ωB97M-V/SMD//B3LYP-D4 gives the first intermediate in the aqueous cleavage of the Si-Si bond of Si(OH)2-Si on an edge of a ten-atom cage cut from silicon and capped with H, as on a (100) face (a cluster model of silicon) by NH2O⁻ (3 further explicit waters, etchant at 1 mol/L, associative path; at this point: adduct) a Si–Si(leaving group) Wiberg bond index of 0.84, an intrinsic atomic orbital partial charge on the central silicon atom of 1.23 e and an IAO charge on the leaving Si of -0.06 e.